Computed values

- SrRhGa3 (I4mm), neutral Rh vacancy, 25-atom cell, from the pure elements: rMS-RPBEl (remark: doubtful: it includes the strain energy of another functional's geometry) formation energy E_f 1.61 eV
- AgC4NH3I (P-1), Ga substituting for C (site 3 of 4), 1 in 16: HSE06+D3(BJ) calculated E_LUMO − E_HOMO 1.288 eV, total spin magnetic moment of the cell 1 μ_B, largest on-site spin moment 0.232 μ_B
- Sr₂GeNAs (No. 11), (010) surface plane, 3.9 Å film: DFT-PBEsol surface energy γ 0.52 J/m^2
- Mg4MnPd5 (P4/mmm), (110) surface, 6.4 Å film: DFT-PBEsol (remark: not the ground state) degree of spin polarisation around E_F -8.27 %, largest on-site spin moment 4.090 μ_B
- Al₄CuPtSr₂ (No. 6): DFT-r2SCAN atomic volume 22.0 Å3/atom
- Al₅Mo (No. 15), Mo-site Y, 1 in 6: r2SCAN-L DOS within ~0.4 eV of E_F 0.272 states/eV per atom
- AgAu₃Sr₂ (No. 8), neutral vacancy on the Ag sublattice, 24-atom cell: DFT-HSE06 DOS within ~0.4 eV of E_F 0.281 states/eV per atom
- MnNi2Zn (Fm-3m), neutral Ni vacancy, 32-atom cell, from the pure elements: SOGGA (remark: doubtful: it includes the strain energy of another functional's geometry) formation energy E_f 1.35 eV
- ordered Ba₀.₇₅Ca₀.₂₅ (No. 123), (110) surface plane, 10.1 Å film: DFT-HSE06 (remark: doubtful: it includes the strain energy of another functional's geometry) surface energy γ 0.33 J/m^2
- Y3Pd2Sn3 (P-62m), (10-10) surface, 13.1 Å film: vdW-DF2 (remark: doubtful) DOS within ~0.2 eV of E_F 0.635 states/eV per atom
- HgCd₄S₄Se (No. 160): PET-OMAD-S (machine-learned potential) incompressibility 58 GPa
- NiPt₂Fe₉ (No. 123), neutral Fe-on-Ni antisite, 48-atom cell: DFT-r2SCAN DOS within ~0.4 eV of E_F 0.759 states/eV per atom, degree of spin polarisation around E_F -66.68 %, total spin magnetic moment of the cell 110.2 μ_B, largest on-site spin moment 3.003 μ_B
- CuAgYLa, thin (110)-oriented layer, about 8 Å thick: DFT-r2SCAN DOS within ~0.2 eV of E_F 0.868 states/eV per atom
- AgAuBaGe₂ (No. 119): DFT-r2SCAN atomic volume 22.8 Å3/atom
- CdGePAs (No. 9), (010) surface plane, 4.1 Å film: DFT (LDA) EA 4.61 eV
- CdBeSe₂ (No. 31), (100) surface plane, 7.8 Å film: r2SCAN+SOC IP 6.15 eV